compound; symmetry; case; method; remark; result
dipalladium silicide; P-62m; Fe2P-type phase, under pure shear stress on (0001) along [-12-10]; r2SCAN; -; ρv² of the slowest elastic wave under 14% shear strain 10.9 GPa
niobium trialuminide; I4/mmm; D0₂₂ structure, uniaxial compression along [001], other stresses relaxed; r2SCAN; -; minimum Christoffel stiffness over all directions and polarizations (14% strain in compression) 28.4 GPa
tungsten monocarbide; P-6m2; structure type WC, [2-1-10] tensile test at a constant 4 GPa confining pressure, otherwise relaxed, stress and strain zeroed after hydrostatic loading; r2SCAN; -; stiffness of the softest long-wavelength acoustic mode at a tensile strain of 20% 48.1 GPa
gallium(III) antimonide; F-43m; [221] tensile deformation with full transverse and shear relaxation; r2SCAN; -; stiffness of the softest long-wavelength acoustic mode at a tensile strain of 17.5% 4.1 GPa
titanium diboride; P6/mmm; AlB2-type phase, stretched in the [10-10] direction under uniaxial stress conditions; r2SCAN; -; stiffness of the softest long-wavelength acoustic mode at a tensile strain of 12.5% 85.0 GPa
pentamolybdenum trisilicide; I4/mcm; W5Si3-type phase, stretched in the [100] direction under uniaxial stress conditions; r2SCAN; -; stiffness of the softest long-wavelength acoustic mode at a tensile strain of 15% 23.7 GPa
PtAl2; Fm-3m; fluorite-type structure, in tension along [221], other stresses relaxed; r2SCAN; past the first instability in r2SCAN; "stiffness of the softest long-wavelength acoustic mode at a tensile strain of 12.5% -0.2 GPa; stiffness of the softest long-wavelength acoustic mode at a tensile strain of 15% -3.8 GPa; stiffness of the softest long-wavelength acoustic mode at a tensile strain of 17.5% -9.8 GPa; stiffness of the softest long-wavelength acoustic mode at a tensile strain of 25% 1.5 GPa"
NbP; I41md; NbAs-type structure, in tension along [001], other stresses relaxed; r2SCAN; -; stiffness of the softest long-wavelength acoustic mode at a tensile strain of 27.5% 10.2 GPa
cobalt metal; P6_3/mmc; uniaxial tension along [0001] superimposed on a constant hydrostatic pressure of 4 GPa, other stress components relaxed, stress and strain relative to the hydrostatic state; PBEsol; -; "stiffness of the softest long-wavelength acoustic mode at a tensile strain of 7.5% 63.5 GPa; stiffness of the softest long-wavelength acoustic mode at a tensile strain of 10% 49.0 GPa"
elemental iron; Im-3m; sheared along [001] on (110), cell otherwise free to relax; PBEsol; past the first instability in PBEsol; ρv² of the slowest elastic wave under 24.5% shear strain -9.5 GPa
strontium difluoride; Fm-3m; fluorite, sheared on the (111) plane in the [11-2] direction, all other stresses relaxed to zero; r2SCAN; past the first instability in r2SCAN; "ρv² of the slowest elastic wave under 24.5% shear strain 9.3 GPa; ρv² of the slowest elastic wave under 28% shear strain 1.6 GPa; ρv² of the slowest elastic wave under 31.5% shear strain -14.7 GPa"
trinickel aluminide; Pm-3m; L12, (111)[1-10] shear, remaining stress components relaxed to zero; PBEsol; -; ρv² of the slowest elastic wave under 10.5% shear strain 15.4 GPa